monoclinic HfO2, Ir in an interstitial position (Ir_i), charge 0, spin 1/2, about C1 symmetry, nucleus: O with 1 Ir at 2.08 Å and 3 Hf at 2.14 to 2.16 Å, 2.08 Å from the atom with the most spin | r2SCAN on HSE06 geometries (remark: this charge is never the stable one; in a test radical the isotropic part was over 25% off the all-electron value) | ¹⁷O hyperfine coupling (A_xx + A_yy + A_zz)/3: -5.64 MHz | anisotropic ¹⁷O hyperfine coupling constant b (A∥ = a + 2b): -2.45 MHz
monoclinic ZrO2 (space group P21/c, No. 14), Nb-Cl pair (Nb_Zr–Cl_O), charge -1, spin 1/2, on the O site with 3 Zr at a mean 2.09 Å, about C1 symmetry, nucleus: O with 3 Zr at 2.09 to 2.26 Å and 1 Nb at 2.18 Å, 2.18 Å from the atom with the most spin | HSE06 | ¹⁷O hyperfine coupling (A_xx + A_yy + A_zz)/3: -1.35 MHz | anisotropic ¹⁷O hyperfine coupling constant b (A∥ = a + 2b): -3.72 MHz | quadrupolar coupling constant χ of oxygen-17: -1.62 MHz | electric field gradient asymmetry parameter: 0.68 | site spin magnetisation (Voronoi-cell integration): 0.030 electrons | p-orbital spin population in the atom's PAW sphere: 0.011 electrons
corundum (Al2O3), Zn-Ga pair (Zn_Al–Ga_Al), charge +1, spin 1, about C1 symmetry, nucleus: O with 3 Al at 1.89 to 2.03 Å and 1 Zn at 2.23 Å, with the most spin | HSE06 (remark: HSE06, which gave the structure, may spread the hole too far) | ¹⁷O hyperfine coupling (A_xx + A_yy + A_zz)/3: -19.1 MHz | anisotropic ¹⁷O hyperfine coupling constant b (A∥ = a + 2b): -48.6 MHz | quadrupolar coupling constant χ of oxygen-17: -10.6 MHz | electric field gradient asymmetry parameter: 0.25 | site spin magnetisation (Voronoi-cell integration): 0.600 electrons | atomic s spin population ρ_s (PAW sphere): 0.009 electrons